Simulation summary

crystal & case & theory & remark & result \\
\hline
gaseous Hf(SiH3)(OMe)3⁺ & doublet, cation of: trimethoxo(silyl)hafnium & ωB97X-D3(BJ) & - & Hirshfeld charge on Hf 0.93 e; Hirshfeld charge of the silyl group 0.39 e; charge on each OCH3 ligand (Hirshfeld) -0.11 e; Hirshfeld N$_{α}$ − N$_{β}$ for the Hf atom 0.32; silyl Hirshfeld spin population 0.67; Hirshfeld α − β electron population on each methoxo ligand 0 \\
gaseous HfMe4⁻ & doublet, anion of: tetramethylhafnium & ωB97X-D3(BJ) & the ion is at best metastable & Hirshfeld charge on Hf 0.48 e; stockholder (Hirshfeld) charge on each methyl ligand -0.37 e; Hirshfeld N$_{α}$ − N$_{β}$ for the Hf atom 0.76; Hirshfeld spin population ρ$_{spin}$ of each coordinated methyl group 0.06 \\
gaseous HfCl(NH2)2⁺ & singlet, cation of: diamidochlorohafnium & ωB97X-D3(BJ) & - & Hirshfeld charge on Hf 1.13 e; Hirshfeld charge on Cl -0.10 e; net Hirshfeld charge per NH₂ group -0.02 e \\
gaseous Hf(NH2)2(NMe2)⁻ & singlet, anion of: diamido(dimethylamido)hafnium & ωB97X-D3(BJ) & - & Hirshfeld charge on Hf 0.07 e; net Hirshfeld charge per NH₂ group -0.34 e; net Hirshfeld charge on the dimethylamide ligand -0.38 e \\
gaseous HfI3⁻ & singlet, anion of: hafnium triiodide & ωB97X-D3(BJ) & a ground state's spin is unsure & Hirshfeld charge on Hf -0.03 e; minimum Hirshfeld charge on a single I atom -0.33 e; maximum Hirshfeld atomic charge q$_{max}$(I) -0.31 e \\
gaseous HfMe(NMe2)2⁻ & singlet, anion of: bis(dimethylamido)(methyl)hafnium & ωB97X-D3(BJ) & - & Hirshfeld charge on Hf 0.15 e; sum of Hirshfeld atomic charges over the CH3 ligand -0.41 e; lowest net charge (Hirshfeld) on an individual dimethylamide ligand -0.39 e; maximum Hirshfeld group charge q(NMe2) of an individual dimethylamido ligand -0.35 e \\
gaseous Hf(NCO) & name: (isocyanato)hafnium & ωB97X-D3(BJ) & - & Hirshfeld charge on Hf 0.28 e; Hirshfeld charge on the isocyanato ligand -0.28 e; Hirshfeld N$_{α}$ − N$_{β}$ for the Hf atom 0.99; Hirshfeld spin population on the isocyanato ligand 0.01 \\
gaseous HfHF⁻ & doublet, anion of: fluorohydridohafnium & ωB97X-D3(BJ) & - & Hirshfeld charge on Hf -0.36 e; Hirshfeld charge on H -0.29 e; Hirshfeld charge on F -0.35 e; Hirshfeld N$_{α}$ − N$_{β}$ for the Hf atom 0.99; Hirshfeld N$_{α}$ − N$_{β}$ for the H atom 0.01; Hirshfeld N$_{α}$ − N$_{β}$ for the F atom 0.00 \\
gaseous HfCl(OH)2⁻ & singlet, anion of: chlorodihydroxohafnium & ωB97X-D3(BJ) & - & Hirshfeld charge on Hf 0.04 e; Hirshfeld charge on Cl -0.37 e; net Hirshfeld charge per coordinated OH group -0.34 e \\
gaseous Hf(NMe2)3(OiPr)⁺ & doublet, cation of: tris(dimethylamido)(isopropoxo)hafnium & ωB97X-D3(BJ) & - & Hirshfeld charge on Hf 0.77 e; lowest net charge (Hirshfeld) on an individual dimethylamide ligand -0.06 e; maximum Hirshfeld group charge q(NMe2) of an individual dimethylamido ligand 0.40 e; Hirshfeld partial charge of the isopropoxo ligand -0.11 e; Hirshfeld N$_{α}$ − N$_{β}$ for the Hf atom 0.00; min. Hirshfeld spin pop., single NMe2 ligand 0.01 \\
gaseous Hf(MeCp)Me(OMe) & name: methoxo(methyl)(methylcyclopentadienyl)hafnium & ωB97X-D3(BJ) & - & Hirshfeld charge on Hf 0.53 e; q$_{Hirshfeld}$(MeCp) -0.07 e; sum of Hirshfeld atomic charges over the CH3 ligand -0.25 e; Hirshfeld (stockholder) charge of coordinated methoxide -0.21 e; Hirshfeld N$_{α}$ − N$_{β}$ for the Hf atom 0.82; Hirshfeld spin population (N$_{α}$ − N$_{β}$) of the CpMe moiety 0.14 \\
gaseous HfCl3(Me-amd)⁻ & doublet, anion of: trichloro(N,N'-dimethylacetamidinato)hafnium & ωB97X-D3(BJ) & - & Hirshfeld charge on Hf 0.59 e; minimum Hirshfeld charge on a single Cl atom -0.33 e; maximum Hirshfeld atomic charge q$_{max}$(Cl) -0.30 e; Hirshfeld charge on the N,N'-dimethylacetamidinato ligand -0.63 e; Hirshfeld N$_{α}$ − N$_{β}$ for the Hf atom 0.13; lowest Hirshfeld atomic spin density among the Cl atoms 0.00 \\
gaseous HfO(OH)2⁺ & doublet, cation of: dihydroxooxohafnium & ωB97X-D3(BJ) & - & Hirshfeld charge on Hf 1.33 e; net Hirshfeld charge on the single-atom oxygen ligand of the central hafnium -0.17 e; net Hirshfeld charge per coordinated OH group -0.08 e; Hirshfeld N$_{α}$ − N$_{β}$ for the Hf atom 0.04; Hirshfeld ρ$_{s}$ of the terminal O at the central Hf 0.93; Hirshfeld spin population on each OH ligand 0.02 \\
gaseous HfF4(OH2)⁻ & doublet, in loosely held pieces, anion of: aquatetrafluorohafnium & ωB97X-D3(BJ) & - & Hirshfeld charge on Hf 0.50 e; minimum Hirshfeld charge on a single F atom -0.35 e; maximum Hirshfeld atomic charge q$_{max}$(F) -0.33 e; Hirshfeld N$_{α}$ − N$_{β}$ for the Hf atom 0.92; Hirshfeld spin population ρ$_{spin}$ of each F 0.02 \\
gaseous HfOCl & name: chlorooxohafnium & ωB97X-D3(BJ) & - & Hirshfeld charge on Hf 0.71 e; Hirshfeld charge on O -0.48 e; Hirshfeld charge on Cl -0.23 e; Hirshfeld N$_{α}$ − N$_{β}$ for the Hf atom 0.97; Hirshfeld N$_{α}$ − N$_{β}$ for the O atom 0.00; Hirshfeld N$_{α}$ − N$_{β}$ for the Cl atom 0.03 \\
gaseous HfCpBr3 & name: tribromo(cyclopentadienyl)hafnium & ωB97X-D3(BJ) & - & Hirshfeld charge on Hf 0.49 e; charge on the Cp moiety from Hirshfeld population analysis 0.08 e; Hirshfeld charge q(Br) per atom -0.19 e \\